Simulation summary

According to PBEsol, the (100) surface of Ga2 Mo2 Ti1 [P4/mbm] (16.7-Å-thick slab) has a theoretical band gap of 0.00 eV. At the HSE06 level, a (10-10) film of Al2 B6 Mg1 (approximately 14 Å in thickness, {11-20}-oriented with respect to the parent hexagonal axes) shows a theoretical band gap of 0.00 eV. At the HISS level, the (110) surface of Nb1 Pd1 Zr2 [P4/mmm] (4.7-Å-thick slab) shows a theoretical band gap of 0.00 eV. According to HSE03, the (10-10) surface of Mg2FeGa3 [P63/mmc] (9.0 Å film) has a theoretical band gap of 0.00 eV. At the HSEsol level, V2Pd [Fmmm] shows a theoretical band gap of 0.00 eV. At the HSE06 level, the (001) surface of Na4 Se4 Sn1 [P-421c] (7.3-Å-thick slab) shows a theoretical band gap of 2.65 eV. In the lab, bulk Na4 Se4 Sn1 (tetragonal) shows a band gap of 2.17 eV (single crystal). According to HISS, the (010) surface of Rb2 Se4 Sn2 Sr1 [C2/m] (4.2-Å-thick slab) has a theoretical band gap of 1.88 eV. According to HSE06, the (010) surface of Cu1 Sb1 Se1 [Pnma] (6.1-Å-thick slab) has a theoretical band gap of 1.16 eV. According to HSE06, the (101) surface of Co1 Hf4 P1 [P4/mcc] (8.1-Å-thick slab) has a theoretical band gap of 0.00 eV. According to HSE06, the (101) surface of Ag1 Zn1 Zr4 [P4/mmm] (9.4-Å-thick slab) has a theoretical band gap of 0.00 eV. According to mTASK, a (100) film of Ag1 Au1 Sc1 (around 9 angstroms thick, outermost silver swapped out for palladium) has a theoretical band gap of 0.00 eV. At the LDA level, a (001) film of MnSi2 (about 15 Å thick) shows a theoretical band gap of 0.00 eV. According to HSE06, the (100) surface of Bi1 Te1 U1 [P4/nmm] (6.5-Å-thick slab) has a theoretical band gap of 0.00 eV. According to HISS+SOC, SnBiSe [P3m1] has a theoretical band gap of 0.00 eV. According to vdW-DF3-opt2, a sheet of Cl2 O4 Sr1 [Ccce] (1 ML) has a theoretical band gap of 3.01 eV. At the r2SCAN level, the (001) surface of Ba2 Si1 [Pnma] (19.9-Å-thick slab) shows a theoretical band gap of 0.19 eV. According to AM05, a (101) film of Cu1 Ga2 Te4 (thickness: approx. 10 Å, indexing: ordered cell, substitution: S for outermost Te) has a theoretical band gap of 0.00 eV. At the HSE06 level, a (010) film of Hf1 In2 (thickness ≈ 14 Å) shows a theoretical band gap of 0.00 eV. According to r2SCAN, the (001) surface of MgIn8 [I4/mmm] (7.3 Å film) has a theoretical band gap of 0.00 eV. At the HSE06 level, the (10-10) surface of Al3 Au1 Pt2 Zr3 [P-62m] (5.9-Å-thick slab) shows a theoretical band gap of 0.00 eV. According to HISS, geikielite (MgTiO3) [R-3] has a theoretical band gap of 6.18 eV. Experimentally, MgTiO3 (R-3) has a band gap of 3.7 eV (298 K). At the r2SCAN level, Cd1 Ge2 O6 Zn1 [C2/c] shows a theoretical band gap of 2.69 eV. According to HSE06, the (100) surface of Ni1 Pt2 Zn1 [I4/mmm] (9.7-Å-thick slab) has a theoretical band gap of 0.00 eV. At the HSE06 level, O1 Sc2 [P-3m1] shows a theoretical band gap of 0.00 eV. According to PBEsol, the (110) surface of Co1 Cu3 Ni1 [I4mm] (7.0-Å-thick slab) has a theoretical band gap of 0.00 eV. According to HSE06, In3AlGa2As3Sb3 [P31m] has a theoretical band gap of 0.51 eV. According to evGW0@r2SCAN, Ag1 Al2 Cu1 S3 Te1 [P1] has a theoretical band gap of 2.30 eV. According to HSE12, Al2 Ga3 Y1 [P-3m1] has a theoretical band gap of 0.00 eV. At the r2SCAN level, a (10-11) film of Au1 Rh2 Y4 (thickness: approx. 12 Å, indexing: ordered cell, substitution: La for outermost Y) shows a theoretical band gap of 0.00 eV. At the HISS level, a sheet of I2 S2 Zr1 [P-1] (N = 2 layers) shows a theoretical band gap of 2.63 eV. According to r2SCAN, O6 Pt1 Ra2 Sr1 [Fm-3m] has a theoretical band gap of 0.00 eV. At the SCAN level, Cd1 Mg2 S2 Se1 [Cmc21] shows a theoretical band gap of 2.90 eV.